{"compound": "HfO2:Pr (18.8 cat%) in the monoclinic P21/c phase with compensating V_O on 4.69% of sites", "system": "relaxed lattice parameters and positions (zero stress), one Hf26Pr6O61 SQS, no configurational averaging", "method": "r2SCAN+rVV10", "⟨Z*⟩ of Pr [e]": 4.13, "⟨Z*⟩ of Hf [e]": 5.02, "⟨Z*⟩ of O [e]": -2.55}
{"compound": "the reaction cyclo[CH2CH2CH2CH2CHCH]* → cyclo[CH2CH2CH2CHCHCH]* + H* on Si/Ti-terminated C54-TiSi2(131) (axes a < b < c)", "method": "rev-vdW-DF2", "remark": "this method missed its lab check", "ETS − EIS, with the adsorbed reactant as initial state [eV]": 0.39, "ETS relative to the gas-phase reactant [eV]": -0.78}
{"compound": "V_O+F near the SiO2-on-Si(001) interface (model 2)", "system": "depth in Si = 0.8 Å, relative to interface 1", "method": "HSE06", "remark": "one site in one model; shallow levels aren't counted", "charge state of lowest formation energy with EF at the silicon valence band edge [e]": 1, "q at EF = E_CBM of Si [e]": -1}
{"compound": "MoCl5 adsorbed on Mo(321) precovered with 7.2 Cl per nm²", "system": "1.11 nm² cell", "method": "rev-vdW-DF2", "remark": "the layer rearranges into a higher form than its reference, and a lower one may exist", "total net Bader charge summed over the adsorbate atoms [e]": -1.56, "ΔΦ (after minus before adsorption) [eV]": 0.34, "highest harmonic wavenumber of the adsorbate [cm^-1]": 321}
{"compound": "rhombohedral AlLaO3", "system": "magnesium dopant on an aluminum site complexed with a silicon dopant on an aluminum site, charge 0, C1 symmetry, local vibrational mode: the only one, mostly of atoms other than the defect's Si", "method": "r2SCAN", "remark": "its lab check passed, but had no case like this; may lie within the host's longitudinal optical band", "isotopic shift Δν in the harmonic approximation (³⁰Si relative to ²⁸Si at the Si atom of the defect) [cm^-1]": -1.7, "change in harmonic vibrational frequency on ¹⁸O labelling of one ¹⁶O lying 1.75 Å from the Si of the defect [cm^-1]": -6.7}
{"compound": "one hafnium atom on an unsupported 1H-MoSe2 monolayer with two neighbouring columns of selenium removed", "method": "r2SCAN+rVV10", "remark": "this method missed its lab check", "relative energy of the permeation transition state (reference: isolated atom) [eV]": -5.73, "ETS for penetration vs. bulk Hf [eV]": 0.96, "energy at the through-sheet saddle point with respect to an adatom on the defect-free sheet [eV]": -3.41}
{"compound": "w-AlN", "system": "calcium dopant on an aluminum site complexed with a titanium dopant on an aluminum site, charge -1, spin 1/2, about Cs symmetry, nucleus: Ca with 5 N at 2.18 to 2.93 Å, part of the defect, 3.11 Å from the atom with the most spin", "method": "HSE06", "calcium-43 NQCC [MHz]": -2.05, "quadrupolar asymmetry parameter ηQ": 0.32, "net spin within the atom's Voronoi cell [electrons]": 0.003}
{"compound": "short-circuited NiAl(001)/wz-Zn0.67Mg0.33O(0001)/NiAl(001) heterostructure with each electrode terminated by its Al plane", "system": "8 cation planes thick, ordered alloy with zigzag chains of the rarer cation, CsCl-type NiAl strained to fit the film, single domain, at the interface that the polarization points away from", "method": "r2SCAN+rVV10", "remark": "not checked against measurements; an interface reacted", "2D density of O(film)···Al(electrode) close contacts [per nm²]": 11.0, "min. contact length (film O to electrode Al) [Å]": 1.79, "mean contact distance between the film's oxygen and the electrode's aluminum atoms [Å]": 1.81, "2D density of Zn(film)···Al(electrode) close contacts [per nm²]": 1.2, "min. contact length (film Zn to electrode Al) [Å]": 2.54, "mean contact distance between the film's zinc and the electrode's aluminum atoms [Å]": 2.54}
{"compound": "PdSi", "space_group": "Pnma", "system": "free-standing 1.68 nm thick (100) film, 24 atomic layers, both faces Si-terminated and cut 0.97 Å above the next Pd layer", "method": "PBEsol + non-self-consistent spin-orbit coupling on rescaled r2SCAN geometries", "DOS at EF [states/(eV atom)]": 0.415}
{"compound": "gaseous W(CO)4(PMe3)", "system": "name: tetracarbonyl(trimethylphosphine)tungsten", "method": "B2GP-PLYP-D3(BJ)//ωB97X-D3(BJ)", "remark": "not checked against measurements", "vertical ionization energy [eV]": 7.57, "ionization energy (adiabatic) [eV]": 7.41, "VEA [eV]": 1.36, "AEA [eV]": 1.56, "anion VDE [eV]": 1.81}
{"compound": "Si(100)-(2×1), with one H on each dimer atom", "system": "band of the antisymmetric deformation of CH3 bonded to O (6 modes per cell) at the reacting site after the step Si-H* + Hf(OMe)4 → Si-Hf(OMe)3* + MeOH, 1.2 nm² cell", "method": "PBEsol", "remark": "the product may have lower forms", "intensity-weighted mean harmonic frequency [cm^-1]": 1416}
{"compound": "Ni-site Ga in amorphous Ni55W45", "system": "unweighted average over sites", "method": "RPBE on r2SCAN geometries", "remark": "not checked against measurements; a learned potential made the glass; only 2 sites gave a value; sites were chosen for an easy hop of the host's atom", "binding energy to a neighboring Ni vacancy (positive = attractive) [eV]": 0.03}
{"compound": "HfSiO4", "space_group": "I41/amd, #141", "system": "aluminum dopant on a silicon site complexed with an aluminum dopant on a silicon site, charge -1, spin 1/2, about Cs symmetry, nucleus: O with 1 Al at 1.73 Å and 2 Hf at 2.04 to 2.18 Å, 2.75 Å from the atom with the most spin, mean of 2 alike", "method": "PBEsol on HSE06 geometries", "remark": "this charge is never the stable one", "isotropic ¹⁷O HFCC [MHz]": -3.86, "¹⁷O anisotropic HFCC A_aniso (A∥ = A_iso + 2A_aniso) [MHz]": -11.9, "¹⁷O quadrupole coupling constant [MHz]": -0.55, "net spin within the atom's Voronoi cell [electrons]": 0.077}
{"compound": "amorphous 2:1:3 indium-gallium-zinc oxide", "system": "Ga atom (bonded to 5 O; 3.33 Å from the defect) at an O vacancy (charge 0; the missing O was bonded to 3 In and 1 Zn; nearest metals Zn at 1.9 Å, In at 1.9 Å, In at 2.1 Å, In at 2.3 Å and Ga at 3.3 Å)", "method": "LAK on r2SCAN geometries", "remark": "such values missed their lab check; a learned potential made the glass", "⁷¹Ga QCC (C_Q) [MHz]": 11.5}
{"compound": "amorphous In-Ga-O with In:Ga = 1:2", "system": "O atom (neighbours In at 2.08 Å (which has 5 O), In at 2.09 Å (5 O), In at 2.15 Å (5 O)), pristine structure from quench run 3", "method": "HSE06 ΔSCF on r2SCAN geometries", "remark": "not checked against measurements; a learned potential made the glass", "O 1s core-level binding energy shift relative to the O average in the defect-free film [eV]": -0.67}
{"compound": "α-Al2O3", "space_group": "R-3c", "system": "La on Al's site next to Y on Al's site, charge +2, spin 1, about C1 symmetry, nucleus: La with 10 O at 2.14 to 2.97 Å, part of the defect, 4.21 Å from the atom with the most spin", "method": "HSE06", "remark": "the isotropic part lacks core polarization", "¹³⁹La Fermi contact hyperfine coupling [MHz]": 80.1, "axial component T of the ¹³⁹La A-tensor (A∥ = a_iso + 2T) [MHz]": 23.8}
{"compound": "beta-Ga2O3", "space_group": "C2/m", "system": "Zn on Ga's site next to interstitial H, charge +1, spin 1/2, on the Ga site with 4 O at a mean 1.84 Å, about C1 symmetry, nucleus: Ga with 6 O at 1.92 to 2.06 Å, 2.04 Å from the atom with the most spin", "method": "DD-PBE0 on HSE06 geometries", "remark": "the isotropic part lacks core polarization", "Fermi contact term for ⁶⁹Ga [MHz]": -46.1, "b(⁶⁹Ga) (axial hf term, A∥ = a + 2b) [MHz]": -0.18}
{"compound": "reaction Rh(hfac)(CO)2 + HCl → RhCl(CO)2 + Hhfac in the gas phase", "system": "Hhfac: hexafluoroacetylacetone (enol), hfac: hexafluoroacetylacetonate", "method": "PW6B95-D3(BJ)//ωB97X-D3(BJ)", "remark": "the same calculation in ωB97M-V missed its lab check on activation energies; the saddle lies below the separated products", "ΔH‡(298 K) relative to separated reactants on the singlet surface [kJ mol⁻¹]": 55.8}
{"compound": "HfO2", "space_group": "Pca21, #29", "system": "carbon dopant on an oxygen site complexed with an yttrium dopant on a hafnium site, charge 0, spin 1/2, on the O site with 4 Hf at a mean 2.18 Å, about C1 symmetry, nucleus: C with 1 O at 1.44 Å, 3 Hf at 2.21 to 2.38 Å and 1 Y at 2.59 Å, part of the defect and with the most spin", "method": "HSE06", "remark": "the electron may be partly the host's own", "A(¹³C) principal value (smallest in magnitude) [MHz]": -2.18, "principal ¹³C hyperfine coupling constant of intermediate magnitude [MHz]": -7.18, "¹³C hyperfine principal value Azz (largest in magnitude) [MHz]": 189, "core-polarization correction to the ¹³C Fermi-contact hyperfine coupling [MHz]": -74.1}
{"compound": "CF_ad → Cad + F_ad on the (100) surface of Rh", "method": "rev-vdW-DF2", "remark": "this method missed its lab check", "ETS − EIS, with the adsorbed reactant as initial state [eV]": 0.97}
{"compound": "first-order saddle point on the gas-phase ligand-exchange pathway from HfF4 + SiH(CH3)3 to HfHF3 + SiF(CH3)3", "system": "on the singlet surface", "method": "ωB97X-D3(BJ)", "absolute frequency of the imaginary mode [cm^-1]": 140, "hafnium–silicon interatomic distance for the additional bond joining the reactants [Å]": 2.94, "Mayer bond order for the additional inter-reactant Hf-Si bond": 0.19, "Hirshfeld partial charge summed over the first reactant's atoms [e]": -0.12}
{"compound": "SiO2 (amorphous, OH coverage 4.1 nm⁻²)", "system": "reaction O-H* + Zr(NMe2)4 → O-Zr(NMe2)3* + HNMe2 (first ligand exchange), simulation box cross-sectional area: 1.45 nm2", "method": "r2SCAN+rVV10", "remark": "one patch of a glass that a learned potential made; other bonds change too", "final-state Zr–O bond length (new bond) [Å]": 2.44}
{"compound": "the reaction HCOOH* → HCO* + OH* on Ir(111) precovered with 1.9 acac per nm²", "system": "1.61 nm² cell, acac: acetylacetonate", "method": "rev-vdW-DF2", "remark": "this method missed its lab check on clean surfaces' barriers", "ETS − EIS, with the adsorbed reactant as initial state [eV]": 0.29, "reverse activation energy relative to the separately adsorbed products [eV]": 0.36}
{"compound": "Ge4SeS3", "space_group": "P-1", "system": "Pd on Ge's site, an ordered alloy, on the 2i site with 2 S + 1 Se neighbours at a mean 2.48 Å", "method": "HSE06", "nearest-neighbour Pd–S distance, charge state 0 [Å]": 2.33, "magnitude of the Pd displacement from its lattice site for defect charge 0 [Å]": 0.84, "nearest-neighbour Pd–S distance, charge state -1 [Å]": 2.43, "magnitude of the Pd displacement from its lattice site for defect charge -1 [Å]": 0.89, "nearest-neighbour Pd–S distance, charge state -2 [Å]": 2.38, "magnitude of the Pd displacement from its lattice site for defect charge -2 [Å]": 1.09}
{"compound": "amorphous In-Zn-O with In:Zn = 1:5", "system": "O atom (bonded to 2 In and 2 Zn at 1.99 to 2.17 Å), pristine structure from quench run 4", "method": "HSE06 on r2SCAN geometries", "remark": "such values missed their lab check; a learned potential made the glass", "nuclear quadrupole coupling constant C_Q of ¹⁷O [MHz]": 2.99}
{"compound": "Pd2Si", "space_group": "P-62m, #189", "system": "tin diffusing by the vacancy mechanism, occupying the Pd lattice site, associated with a missing Pd atom", "method": "RPBE on r2SCAN geometries", "remark": "the same calculation in r2SCAN missed its lab check; an upper bound", "diffusion activation energy at constant vacancy concentration [eV]": 0.89}
{"compound": "3C-SiC", "space_group": "F-43m", "system": "B on Si's site next to B on Si's site, 3C polytype, charge 0, Cs symmetry, atom: the defect's B with the shorter distance to its nearest C, with 4 C as neighbours", "method": "r2SCAN", "highest single-atom vibrational wavenumber with all other atoms frozen [cm^-1]": 778, "Einstein-oscillator wavenumber ν̃_E for one atom vibrating along its second-stiffest axis in an otherwise rigid lattice [cm^-1]": 665, "single-atom vibrational frequency in the softest direction with all other atoms frozen [cm^-1]": 445}
{"compound": "reaction Sc(Me-amd)Cp2* → Sc(Me-amd)(Cp)* + (Cp)* on Al/Sc-terminated Al3Sc(111) precovered with 2.5 CH3CH(CH2)CH3 per nm²", "system": "2.03 nm² cell, Me-amd: N,N'-dimethylacetamidinate", "method": "rev-vdW-DF2", "remark": "this method missed its lab check on clean surfaces' barriers; the barrier may be far too high, as the path may not begin at the reactant's lowest pose; the barrier may be far too high, as the top wasn't joined to the reactant; no saddle, as the path falls straight to the products", "forward barrier on the proposed reaction coordinate, measured from the adsorbed reactant [eV]": 1.39}
{"compound": "ZrSiO4", "space_group": "I41/amd, #141", "system": "interstitial phosphorus", "method": "r2SCAN with HSE06 band edges", "remark": "a lower state may be missing; the host's gap may be too narrow", "(1+/1-) thermodynamic transition level above the valence band edge [eV]": 3.91, "(1+/1-) thermodynamic transition level below the conduction band edge [eV]": 2.54, "(1-/3-) thermodynamic transition level above the valence band edge [eV]": 5.08, "(1-/3-) thermodynamic transition level below the conduction band edge [eV]": 1.37}
{"compound": "Al4Sb3As", "space_group": "P-43m", "system": "Si on Sb's site, an ordered alloy", "method": "r2SCAN+rVV10 with HSE06 band edges", "remark": "spin-orbit coupling matters here, and is left out; may be too deep; only probably shallow; this method missed its lab check", "(0/1-) thermodynamic transition level above the valence band edge [eV]": 0.10, "(0/1-) thermodynamic transition level below the conduction band edge [eV]": 1.33}
{"compound": "cubic Y2O3", "space_group": "Ia-3, #206", "system": "zirconium dopant on an yttrium site, 6-fold O-coordinated Y site, mean distance 2.28 Å, total magnetic moment 1 μB for q = 0 and 0 μB for q = -1, metastable configuration for q = -1", "method": "DD-r2SCAN", "remark": "a lower electronic state was found; such values missed their lab check", "vertical defect-to-conduction-band transition energy, initial charge -1 [eV]": 1.66}
{"compound": "neutral-water cleavage of the Si-Si bond in Si(OH)3-Si(OH)3, a cluster model for silicon, in the aqueous phase", "system": "extra explicit H2O: 3, medium: pure water, mechanism: associative", "method": "ωB97M-V/C-PCM//B3LYP-D4", "remark": "this method missed its lab check", "Gibbs free energy barrier at 25 °C (largest rise from the reactants or any preceding minimum) [kJ mol⁻¹]": 115.9, "log₁₀(k_TST/s⁻¹) per bond (pure H₂O, 25 °C)": -7.5}